Calculated properties

## KSbTe2 (R-3m, No. 166)
r2SCAN results
ΔH_f: -0.62 eV per atom